Computed values

Q: What does r2SCAN+rVV10 give for EtCOOH adsorbed on α-quartz SiO2(0001) with 9.7 geminal silanols per nm² (coverage 0.70 per nm², intact)?
A: The net QTAIM charge of the adsorbate is 0.02 e and the adsorption-induced vacuum level shift is -0.67 eV.

Q: What does rev-vdW-DF2 give for C-precovered Mo(110) (8.9 C per nm²) with adsorbed MoF (1.12 nm² cell) (remark: the surface itself rearranges; the layer rearranges into a higher form than its reference, and a lower one may exist; the layer has a lower arrangement that the search missed; may include a further rebuilding of the surface)?
A: The net atoms-in-molecules (AIM) charge of the adsorbate is 0.57 e, the work function shift upon adsorption is 0.29 eV and the highest-frequency harmonic mode of the adsorbate is 635 1/cm.

Task: estimate the rev-vdW-DF2 result for additional O adatom on Ru(10-15) already carrying 5.9 O atoms/nm² (1.69 nm² cell) (remark: the search may have missed a lower arrangement of the layer).
Answer: net atoms-in-molecules (AIM) charge of the adsorbate -0.80 e, work function shift upon adsorption 0.06 eV and highest-frequency harmonic mode of the adsorbate 513 1/cm

Q: What does rev-vdW-DF2 give for OCHNCHO on the (111) surface of copper?
A: The net atoms-in-molecules (AIM) charge of the adsorbate is -0.62 e, the work function change upon adsorption at one adsorbate per 0.9 nm² is -0.90 eV and the highest-frequency harmonic mode of the adsorbate is 2905 1/cm.

Q: What does rev-vdW-DF2 give for Co(NO) adsorbed on Co/Si-terminated CoSi2(110)?
A: The net atoms-in-molecules (AIM) charge of the adsorbate is -1.78 e, the work function change upon adsorption at one adsorbate per 1.21 nm² is 0.30 eV and the highest-frequency harmonic mode of the adsorbate is 704 1/cm.

Task: estimate the rev-vdW-DF2 result for CH3C(CH2)N adsorbed on Al/Ni-terminated NiAl(110).
Answer: net atoms-in-molecules (AIM) charge of the adsorbate -1.50 e, work function change upon adsorption at one adsorbate per 0.94 nm² -0.54 eV and highest-frequency harmonic mode of the adsorbate 3019 1/cm

Q: What does r2SCAN+rVV10 give for Si(100)-(2×1) with one Cl on each dimer atom and adsorbed H2O2 (coverage 0.85 per nm², intact) (remark: at best metastable, as a reacted form is lower in r2SCAN+rVV10)?
A: The net QTAIM charge of the adsorbate is -0.06 e and the adsorption-induced vacuum level shift is -0.22 eV.

Q: What does rev-vdW-DF2 give for C2H5 on the (111) surface of iridium?
A: The net atoms-in-molecules (AIM) charge of the adsorbate is -0.06 e, the work function change upon adsorption at one adsorbate per 1.03 nm² is -0.39 eV and the highest-frequency harmonic mode of the adsorbate is 2985 1/cm.

Q: What does r2SCAN+rVV10 give for VOCl3 adsorbed on hydroxylated α-Al2O3(0001), with 15.3 bridging OH per nm² (coverage 0.73 per nm², intact)?
A: The net QTAIM charge of the adsorbate is -0.03 e and the adsorption-induced vacuum level shift is 0.04 eV.

Task: estimate the rev-vdW-DF2 result for cyclo[C(CH3)(SiCl2)CHCHCHCH] adsorbed on Si-terminated ZrSi2(021) (axes c < a < b).
Answer: net atoms-in-molecules (AIM) charge of the adsorbate -1.23 e, work function change upon adsorption at one adsorbate per 0.92 nm² -0.66 eV and highest-frequency harmonic mode of the adsorbate 3127 1/cm

Task: estimate the r2SCAN+rVV10 result for the TMA precursor adsorbed on bare NiO(100) (coverage 0.73 per nm², intact) (remark: no Hubbard U).
Answer: net QTAIM charge of the adsorbate 0.21 e, adsorption-induced vacuum level shift 0.06 eV and adsorbate spin magnetic moment from Hirshfeld partitioning (absolute value) 0.07 μ_B

Task: estimate the rev-vdW-DF2 result for RhHF5 on the (111) surface of rhodium.
Answer: net atoms-in-molecules (AIM) charge of the adsorbate -1.43 e, work function change upon adsorption at one adsorbate per 1.01 nm² 1.57 eV and highest-frequency harmonic mode of the adsorbate 1263 1/cm

Task: estimate the r2SCAN+rVV10 result for GaMe3 adsorbed on fluorinated monoclinic ZrO2(-111), with 18.0 F per nm² (coverage 0.75 per nm², intact) (remark: the surface is metastable, as it has a lower form; a bond of the surface opens).
Answer: net QTAIM charge of the adsorbate 0.18 e and adsorption-induced vacuum level shift -0.73 eV

Q: What does rev-vdW-DF2 give for CH3CH2CHC(ads) on hex. MoSi2(10-11) (Si-term.)?
A: The net atoms-in-molecules (AIM) charge of the adsorbate is -1.45 e, the work function change upon adsorption at one adsorbate per 1.07 nm² is -0.49 eV and the highest-frequency harmonic mode of the adsorbate is 3014 1/cm.

Task: estimate the rev-vdW-DF2 result for Al(CH3)3 adsorbed on Al-terminated RuAl(100) precovered with 6.5 CH3 per nm² (1.07 nm² cell).
Answer: net atoms-in-molecules (AIM) charge of the adsorbate 0.00 e, work function shift upon adsorption -0.61 eV and highest-frequency harmonic mode of the adsorbate 3050 1/cm

Q: What does rev-vdW-DF2 give for Ta(CO)4 adsorbed on Al-terminated Al3Ta(110)?
A: The net atoms-in-molecules (AIM) charge of the adsorbate is -2.12 e, the work function change upon adsorption at one adsorbate per 1.4 nm² is 0.84 eV and the highest-frequency harmonic mode of the adsorbate is 1957 1/cm.

Task: estimate the r2SCAN+rVV10 result for trisilylamine adsorbed on bare TiN(100) (coverage 0.86 per nm², intact) (remark: at best metastable, as a reacted form is lower in r2SCAN+rVV10).
Answer: net QTAIM charge of the adsorbate 0.04 e and Δφ upon adsorption 0.26 eV

Q: What does rev-vdW-DF2 give for Ni(CH2CHCH)Cp adsorbed on Si-terminated NiSi2(111)?
A: The net atoms-in-molecules (AIM) charge of the adsorbate is -1.85 e, the work function change upon adsorption at one adsorbate per 1.15 nm² is -0.72 eV and the highest-frequency harmonic mode of the adsorbate is 3120 1/cm.

Task: estimate the rev-vdW-DF2 result for the Al(CH3CH(CH2)CH3)Cl adsorbate on the RhAl(110) slab with a terminating layer of Al and Rh.
Answer: net atoms-in-molecules (AIM) charge of the adsorbate 0.39 e, work function change upon adsorption at one adsorbate per 1.01 nm² -0.11 eV and highest-frequency harmonic mode of the adsorbate 2997 1/cm